## Ca(OH)Cl [P63mc], (20-21) surface
r²SCAN+rVV10 results
surface energy γ: 0.6 J/m2

## Al$_{2}$Lu$_{4}$O$_{9}$ [P2$_{1}$/c], (11$\bar{1}$) surface plane
r²SCAN results
surface energy γ: 1.4 J/m2

## CuNbO$_{3}$ [C2/m], (111) surface plane
r²SCAN results
remark: perhaps lowered by a distortion
surface energy γ: 0.6 J/m2

## In$_{8}$IrLi$_{2}$ [P4/mmm], (001) surface plane
r²SCAN results
surface energy γ: 0.5 J/m2

## BaMgO$_{5}$Y$_{2}$ [Pnma], (010) surface plane
r²SCAN results
surface energy γ: 1.3 J/m2

## BiPS$_{4}$ [Ibca], (101) surface plane
r²SCAN+rVV10 results
surface energy γ: 0.2 J/m2

## CuSn$_{6}$Y$_{2}$ [Cmmm], (131) surface plane
r²SCAN results
surface energy γ: 0.8 J/m2

## EuGeLi$_{2}$Se$_{4}$ [I$\bar{4}$2m], (101) surface plane
r²SCAN results
surface energy γ: 0.5 J/m2

## BaMg2Sb2 [P-3m1], (10-11) surface
r²SCAN+rVV10 results
surface energy γ: 0.5 J/m2

## Mg$_{2}$O$_{7}$Rb$_{2}$Si$_{2}$ [P$\bar{3}$1m], (10$\bar{1}$0) surface plane
r²SCAN results
surface energy γ: 0.6 J/m2

## AgGeInSe$_{4}$ [I$\bar{4}$], (121) surface plane
r²SCAN results
remark: may be polar
surface energy γ: 0.5 J/m2

## Ni3Cu5 [Cmmm], (110) surface
r²SCAN results
surface energy γ: 2.0 J/m2

## Bi2WO6 [Pca21], (131) surface
r²SCAN results
surface energy γ: 0.6 J/m2

## CdGeIn$_{2}$N$_{4}$ [I$\bar{4}$2m], (102) surface plane
r²SCAN results
surface energy γ: 1.6 J/m2

## stillwellite-type BO$_{5}$PPb, (11$\bar{2}$1) surface plane
r²SCAN results
surface energy γ: 0.6 J/m2

## Pd$_{4}$Ti$_{3}$ [I4/mmm], (110) surface plane
r²SCAN results
surface energy γ: 1.6 J/m2